Computed values

## CrPtSe4 (P-3m1), Sb substituting for Se (next to 3 Cr), 1 in 16
LAK results
remark: doubtful: it includes the strain energy of another functional's geometry
substitution energy: 1.08 eV

## CuPt-type InGaAs2, P at the As position (next to 1 Ga and 3 In), 1 out of 14
PBE results
remark: doubtful: it includes the strain energy of another functional's geometry
substitution energy: -0.11 eV